Relaxed structures from a DFT study of Mn on In's site at the P core of the Lomer edge dislocation in InP (F-43m)

They can include metastable forms and reference structures, such as a clean host or a free molecule. Learned potentials proposed many of the starting structures, and made any amorphous part.

The defect in the dipole's cell (In279MnP280, net moment 4 μB), relaxed in r2SCAN:
560
Lattice="20.6708 -20.9767 -2.0937 20.6722 20.9767 2.0832 0 0 16.707" pbc="T T T"
In 20.701 -18.761 -0.005
P 22.859 -17.256 -0.006
P 18.727 -17.209 -0.006
In 21.261 -12.772 -0.006
In 25.398 -12.801 -0.008
In 17.207 -12.651 -0.006
In 13.125 -12.456 -0.007
P 23.347 -11.262 -0.008
P 27.553 -11.344 -0.008
P 19.28 -11.201 -0.006
P 11.012 -11.108 -0.005
P 15.228 -11.105 -0.005
In 8.939 -6.94 0.004
In 13.103 -6.94 0.003
In 17.192 -6.832 -0.005
In 21.208 -6.737 -0.006
In 25.362 -6.728 -0.007
In 29.581 -6.644 -0.007
In 33.799 -6.643 -0.009
P 11.021 -5.572 0.026
P 6.937 -5.433 -0.001
P 15.106 -5.434 -0.003
P 19.126 -5.227 -0.005
P 23.239 -5.221 -0.007
P 27.417 -5.17 -0.008
P 35.971 -5.172 -0.009
P 31.691 -5.055 -0.01
In 9.658 -1.199 0.036
In 12.393 -1.2 0.036
In 1.564 -0.763 0.001
In 5.72 -0.84 0.006
In 16.336 -0.839 0.003
In 20.502 -0.753 -0.007
In 24.742 -0.692 -0.019
In 38.695 -0.732 -0.01
In 28.92 -0.631 0.003
In 34.405 -0.641 -0.011
In 26.128 2.224 2.036
P 20.23 -20.207 2.083
In 23.123 -15.78 2.082
In 19.001 -15.744 2.082
P 25.281 -14.309 2.082
P 21.109 -14.247 2.083
P 17.116 -14.083 2.083
In 19.298 -9.753 2.082
In 23.367 -9.758 2.082
In 27.549 -9.791 2.081
In 11.017 -9.706 2.083
In 15.222 -9.705 2.085
P 8.916 -8.337 2.092
P 13.122 -8.34 2.09
P 17.269 -8.254 2.083
P 25.452 -8.253 2.081
P 21.315 -8.218 2.082
P 29.622 -8.203 2.08
In 11.023 -4.134 2.094
In 7.057 -4.015 2.088
In 14.991 -4.016 2.088
In 18.911 -3.761 2.084
In 23.032 -3.726 2.078
In 27.266 -3.654 2.082
In 36.118 -3.657 2.079
In 31.681 -3.504 2.08
P 9.073 -2.585 2.093
P 12.974 -2.587 2.093
P 5.253 -2.277 2.089
P 16.795 -2.279 2.086
P 20.889 -2.217 2.08
P 25.057 -2.195 2.071
P 38.338 -2.205 2.078
P 29.368 -2.114 2.08
P 34.018 -2.113 2.078
In 8.509 2.021 2.093
In 13.548 2.02 2.091
In 4.212 2.188 2.09
In 17.848 2.189 2.083
In 22.037 2.218 2.074
In 37.279 2.252 2.077
In 29.911 2.757 2.066
In 33.464 2.759 2.075
P 11.025 3.216 2.087
P 6.461 3.616 2.087
P 15.591 3.616 2.085
P 19.868 3.721 2.08
P 24.009 3.767 2.066
P 27.808 4.074 2.07
P 35.573 4.072 2.079
P 31.69 4.472 2.077
In 8.945 8.02 2.087
In 13.103 8.019 2.086
In 17.321 8.174 2.082
In 21.457 8.199 2.08
In 25.507 8.315 2.072
In 29.573 8.51 2.071
P 11.024 9.612 2.086
P 15.164 9.633 2.085
P 19.371 9.714 2.083
P 23.437 9.774 2.081
P 27.479 9.873 2.081
In 25.526 14.142 2.08
In 17.357 14.244 2.084
In 21.513 14.234 2.083
P 19.48 15.754 2.083
P 23.592 15.75 2.083
In 20.701 -18.761 4.171
P 22.86 -17.256 4.171
P 18.728 -17.209 4.171
In 21.262 -12.771 4.171
In 25.398 -12.8 4.171
In 17.211 -12.652 4.173
In 13.129 -12.454 4.173
P 23.348 -11.261 4.171
P 27.554 -11.344 4.17
P 19.281 -11.199 4.173
P 11.018 -11.103 4.174
P 15.233 -11.107 4.173
In 8.946 -6.927 4.175
In 13.096 -6.928 4.173
In 17.193 -6.833 4.172
In 21.209 -6.737 4.17
In 25.361 -6.731 4.17
In 29.583 -6.647 4.169
In 33.802 -6.647 4.168
P 11.022 -5.549 4.174
P 6.933 -5.436 4.174
P 15.11 -5.439 4.173
P 19.128 -5.228 4.171
P 23.241 -5.219 4.167
P 27.417 -5.174 4.169
P 35.971 -5.172 4.167
P 31.694 -5.059 4.168
In 9.655 -1.219 4.174
In 12.396 -1.22 4.174
In 1.565 -0.764 4.176
In 5.723 -0.84 4.175
In 16.331 -0.84 4.172
In 20.493 -0.762 4.169
In 24.703 -0.732 4.165
In 38.696 -0.733 4.166
In 28.965 -0.645 4.167
In 34.41 -0.644 4.167
P 7.939 0.62 4.175
P 14.112 0.618 4.174
P 3.753 0.74 4.176
P 18.299 0.74 4.171
P 22.496 0.771 4.168
P 26.71 0.835 4.165
P 36.685 0.83 4.167
P 30.574 1.381 4.165
P 32.807 1.381 4.167
In 11.026 4.817 4.174
In 6.656 5.112 4.175
In 15.397 5.111 4.173
In 19.603 5.193 4.169
In 23.723 5.219 4.157
In 27.694 5.496 4.159
In 35.687 5.505 4.167
In 31.689 5.822 4.166
P 13.128 6.449 4.174
P 8.922 6.45 4.175
P 17.441 6.667 4.172
P 21.615 6.725 4.17
P 25.599 6.893 4.168
P 29.584 7.132 4.168
P 33.795 7.134 4.167
In 11.023 11.177 4.174
In 15.168 11.184 4.173
In 19.352 11.214 4.172
In 23.42 11.218 4.168
In 27.49 11.269 4.17
P 17.266 12.723 4.173
P 25.445 12.724 4.169
P 13.095 12.775 4.173
P 21.403 12.757 4.171
In 19.696 17.239 4.172
In 23.814 17.212 4.172
P 21.834 18.758 4.171
P 20.23 -20.206 6.26
In 23.124 -15.78 6.259
In 19.002 -15.744 6.261
P 25.284 -14.312 6.26
P 21.11 -14.248 6.26
P 17.117 -14.083 6.262
In 19.298 -9.752 6.262
In 23.365 -9.757 6.259
In 27.549 -9.791 6.258
In 11.018 -9.705 6.265
In 15.223 -9.704 6.26
P 8.916 -8.337 6.258
P 13.122 -8.34 6.257
P 17.269 -8.253 6.262
P 25.451 -8.253 6.259
P 21.315 -8.216 6.26
P 29.622 -8.204 6.257
In 11.023 -4.136 6.254
In 7.059 -4.016 6.259
In 14.99 -4.016 6.257
In 18.909 -3.762 6.259
In 23.027 -3.735 6.259
In 27.267 -3.658 6.258
In 36.12 -3.659 6.256
In 31.686 -3.507 6.257
P 9.075 -2.584 6.256
P 12.972 -2.586 6.256
P 5.254 -2.277 6.262
P 16.794 -2.279 6.259
P 20.888 -2.218 6.259
P 25.054 -2.203 6.259
P 38.339 -2.205 6.255
P 29.367 -2.112 6.258
P 34.019 -2.114 6.256
In 8.51 2.021 6.258
In 13.546 2.02 6.256
In 4.212 2.188 6.263
In 17.845 2.187 6.258
In 22.027 2.213 6.259
In 26.112 2.246 6.259
In 37.281 2.251 6.255
In 29.915 2.757 6.257
In 33.466 2.759 6.256
P 11.025 3.216 6.261
P 6.462 3.616 6.263
P 15.591 3.616 6.261
P 19.865 3.72 6.26
P 23.996 3.769 6.259
P 27.811 4.075 6.257
P 35.575 4.072 6.256
P 31.692 4.473 6.257
In 8.946 8.02 6.262
In 13.104 8.018 6.261
In 17.323 8.173 6.262
In 21.46 8.196 6.26
In 25.504 8.317 6.258
In 29.58 8.519 6.257
P 11.025 9.611 6.262
P 15.166 9.632 6.261
P 19.374 9.712 6.261
P 23.436 9.776 6.259
P 27.478 9.87 6.258
In 25.525 14.142 6.258
In 17.357 14.244 6.261
In 21.512 14.234 6.26
P 23.59 15.749 6.259
P 19.479 15.753 6.26
In 20.704 -18.761 8.347
P 22.863 -17.257 8.348
P 18.729 -17.21 8.349
In 21.261 -12.772 8.349
In 25.398 -12.8 8.348
P 23.347 -11.261 8.348
P 27.554 -11.344 8.347
P 19.28 -11.201 8.349
In 8.939 -6.939 8.345
In 13.104 -6.939 8.344
In 21.207 -6.736 8.349
In 25.36 -6.73 8.347
In 29.582 -6.646 8.346
In 33.802 -6.647 8.345
P 11.021 -5.572 8.324
P 15.106 -5.434 8.349
P 19.126 -5.225 8.349
P 27.416 -5.173 8.346
P 35.972 -5.172 8.345
P 31.694 -5.059 8.345
In 9.658 -1.2 8.314
In 12.394 -1.201 8.315
In 5.721 -0.841 8.345
In 16.334 -0.841 8.342
In 20.492 -0.761 8.348
In 38.697 -0.733 8.343
In 28.965 -0.645 8.348
In 34.411 -0.644 8.345
P 7.934 0.625 8.348
P 14.117 0.623 8.347
P 18.299 0.741 8.348
P 36.686 0.83 8.344
P 30.575 1.38 8.349
P 32.808 1.381 8.346
In 11.026 4.821 8.343
In 35.687 5.505 8.346
In 31.689 5.822 8.348
P 25.598 6.893 8.349
P 29.584 7.132 8.347
P 33.795 7.133 8.345
In 15.168 11.184 8.35
In 19.353 11.216 8.349
In 23.42 11.219 8.35
In 27.49 11.269 8.346
P 17.267 12.723 8.349
P 25.446 12.724 8.348
P 21.404 12.758 8.348
In 19.697 17.239 8.348
In 23.814 17.212 8.346
P 21.834 18.758 8.347
In 17.207 -12.65 8.35
In 13.125 -12.456 8.353
P 11.012 -11.108 8.352
P 15.228 -11.105 8.35
In 17.193 -6.831 8.351
P 6.938 -5.432 8.35
P 23.24 -5.219 8.351
In 1.566 -0.764 8.351
In 24.702 -0.732 8.352
P 3.754 0.742 8.352
P 22.495 0.772 8.35
P 26.709 0.835 8.353
In 6.66 5.107 8.354
In 15.393 5.106 8.352
In 19.601 5.193 8.351
In 23.723 5.219 8.362
In 27.694 5.496 8.356
P 13.128 6.45 8.35
P 8.922 6.451 8.351
P 17.438 6.663 8.352
P 21.614 6.725 8.35
In 11.023 11.176 8.35
P 13.096 12.774 8.35
P 20.236 -20.207 10.437
In 23.123 -15.781 10.436
In 18.999 -15.744 10.437
P 25.283 -14.312 10.435
P 21.109 -14.249 10.437
P 17.113 -14.083 10.438
In 19.297 -9.753 10.438
In 23.366 -9.757 10.436
In 27.549 -9.791 10.435
In 11.018 -9.705 10.438
In 15.221 -9.703 10.438
P 8.918 -8.333 10.437
P 13.12 -8.335 10.436
P 17.268 -8.253 10.438
P 25.451 -8.252 10.436
P 21.313 -8.217 10.437
P 29.622 -8.203 10.435
In 11.023 -4.2 10.416
In 7.048 -4.022 10.442
In 15.002 -4.022 10.44
In 18.907 -3.761 10.437
In 23.028 -3.726 10.441
In 27.265 -3.654 10.433
In 36.12 -3.657 10.433
In 31.681 -3.505 10.434
P 9.104 -2.609 10.385
P 12.944 -2.611 10.385
P 5.262 -2.269 10.441
P 16.787 -2.271 10.438
P 20.883 -2.215 10.44
P 25.054 -2.195 10.447
P 38.342 -2.205 10.432
P 29.367 -2.114 10.435
P 34.019 -2.114 10.434
In 8.528 2.018 10.429
In 13.529 2.017 10.427
In 4.218 2.19 10.436
In 17.841 2.19 10.434
In 22.034 2.218 10.445
In 37.28 2.252 10.433
In 29.911 2.757 10.448
In 33.464 2.758 10.438
P 11.025 3.224 10.435
P 6.473 3.608 10.444
P 15.579 3.608 10.443
P 19.863 3.72 10.44
P 27.807 4.074 10.445
P 35.574 4.071 10.434
P 31.69 4.472 10.436
In 8.946 8.02 10.439
In 13.102 8.019 10.438
In 17.322 8.175 10.439
In 21.457 8.199 10.439
In 25.507 8.315 10.444
In 29.573 8.51 10.443
P 11.024 9.613 10.439
P 15.164 9.633 10.438
P 19.371 9.715 10.437
P 23.437 9.774 10.436
P 27.479 9.873 10.435
In 25.527 14.143 10.437
In 17.358 14.244 10.438
In 21.514 14.235 10.437
P 19.481 15.754 10.437
P 23.593 15.751 10.436
In 26.126 2.224 10.481
P 24.007 3.766 10.453
In 20.698 -18.76 12.526
P 22.86 -17.258 12.524
P 18.721 -17.21 12.525
In 21.262 -12.772 12.525
In 25.398 -12.8 12.524
In 17.207 -12.65 12.526
In 13.126 -12.454 12.527
P 23.347 -11.261 12.524
P 27.554 -11.344 12.523
P 19.28 -11.201 12.525
P 11.015 -11.104 12.527
P 15.229 -11.104 12.526
In 8.944 -6.94 12.528
In 13.098 -6.94 12.527
In 17.194 -6.833 12.526
In 21.207 -6.737 12.525
In 25.361 -6.728 12.524
In 29.581 -6.643 12.522
In 33.799 -6.643 12.523
P 11.021 -5.558 12.529
P 6.939 -5.434 12.528
P 15.104 -5.436 12.527
P 19.125 -5.225 12.526
P 23.238 -5.22 12.525
P 27.417 -5.17 12.523
P 35.971 -5.171 12.522
P 31.691 -5.055 12.524
In 9.54 -1.37 12.53
In 12.513 -1.37 12.529
In 1.572 -0.765 12.53
In 5.728 -0.838 12.529
In 16.328 -0.837 12.527
In 20.494 -0.755 12.53
In 24.738 -0.692 12.538
In 38.699 -0.732 12.521
In 28.918 -0.631 12.512
In 34.406 -0.641 12.523
P 7.995 0.609 12.529
P 14.057 0.608 12.527
P 3.766 0.747 12.529
P 18.288 0.746 12.527
P 22.496 0.775 12.532
P 36.686 0.829 12.52
P 30.566 1.371 12.529
P 32.798 1.379 12.523
In 11.025 4.821 12.528
In 6.659 5.11 12.529
In 15.391 5.11 12.528
In 19.599 5.197 12.53
In 35.683 5.504 12.523
In 31.679 5.82 12.53
P 8.922 6.451 12.528
P 13.125 6.451 12.527
P 17.434 6.666 12.526
P 21.61 6.729 12.525
P 25.597 6.885 12.525
P 29.566 7.117 12.528
P 33.788 7.13 12.524
In 11.023 11.177 12.528
In 15.167 11.185 12.527
In 19.352 11.216 12.526
In 23.419 11.217 12.525
In 27.492 11.269 12.525
P 17.266 12.724 12.526
P 25.446 12.723 12.524
P 13.095 12.776 12.528
P 21.404 12.758 12.525
In 19.7 17.239 12.525
In 23.818 17.212 12.524
P 21.84 18.76 12.524
P 26.732 0.876 12.597
In 23.714 5.211 12.567
In 27.683 5.46 12.576
P 20.229 -20.206 14.613
In 23.123 -15.781 14.613
In 18.999 -15.744 14.613
P 25.283 -14.313 14.61
P 21.108 -14.249 14.612
P 17.113 -14.084 14.613
In 19.297 -9.754 14.613
In 23.366 -9.756 14.612
In 27.549 -9.79 14.611
In 11.018 -9.705 14.616
In 15.221 -9.703 14.614
P 8.918 -8.334 14.619
P 13.12 -8.335 14.618
P 17.268 -8.254 14.614
P 25.451 -8.252 14.612
P 21.313 -8.218 14.613
P 29.621 -8.201 14.611
In 11.023 -4.199 14.642
In 7.046 -4.022 14.614
In 15.002 -4.022 14.613
In 18.907 -3.762 14.615
In 23.03 -3.727 14.613
In 36.117 -3.657 14.61
In 27.27 -3.649 14.611
In 31.667 -3.494 14.61
P 5.261 -2.27 14.618
P 16.787 -2.272 14.615
P 20.883 -2.218 14.614
P 25.055 -2.201 14.612
P 38.341 -2.205 14.609
P 29.359 -2.096 14.611
P 34.016 -2.114 14.61
In 8.527 2.018 14.63
In 13.529 2.018 14.628
In 4.216 2.19 14.623
In 17.846 2.193 14.619
Mn 26.063 2.195 14.613
In 22.074 2.257 14.614
In 37.268 2.254 14.609
In 29.84 2.757 14.611
In 33.438 2.766 14.61
P 11.024 3.224 14.621
P 6.472 3.607 14.613
P 15.579 3.607 14.611
P 19.867 3.721 14.614
P 24.084 3.745 14.612
P 27.674 3.966 14.611
P 35.557 4.07 14.609
P 31.646 4.458 14.61
In 8.945 8.02 14.617
In 13.101 8.02 14.617
In 17.32 8.176 14.614
In 21.454 8.199 14.613
In 25.505 8.313 14.612
In 29.578 8.513 14.611
P 11.023 9.613 14.616
P 15.162 9.634 14.615
P 19.369 9.716 14.614
P 23.435 9.773 14.612
P 27.48 9.871 14.611
In 25.524 14.141 14.612
In 17.357 14.244 14.615
In 21.514 14.234 14.613
P 19.481 15.754 14.614
P 23.593 15.751 14.613
P 9.102 -2.61 14.673
P 12.944 -2.611 14.673
P 26.735 0.876 16.627
In 27.683 5.46 16.645
P 7.933 0.625 16.71
P 14.118 0.623 16.708
P 3.753 0.742 16.708
P 18.301 0.741 16.702
P 22.503 0.775 16.694
P 36.683 0.83 16.697
P 30.566 1.371 16.692
P 32.798 1.38 16.697
In 11.025 4.821 16.712
In 6.659 5.107 16.704
In 15.391 5.107 16.701
In 19.6 5.197 16.698
In 23.715 5.211 16.658
In 35.683 5.504 16.696
In 31.679 5.82 16.691
P 8.921 6.451 16.705
P 13.126 6.45 16.705
P 17.434 6.665 16.701
P 21.611 6.729 16.701
P 25.598 6.885 16.698
P 29.566 7.117 16.694
P 33.788 7.13 16.696
In 11.022 11.178 16.705
In 15.167 11.185 16.704
In 19.352 11.216 16.702
In 23.419 11.217 16.699
In 27.491 11.269 16.698
P 17.266 12.724 16.703
P 25.446 12.723 16.7
P 13.094 12.776 16.704
P 21.404 12.758 16.701
In 19.699 17.24 16.702
In 23.817 17.211 16.702
P 21.84 18.76 16.702
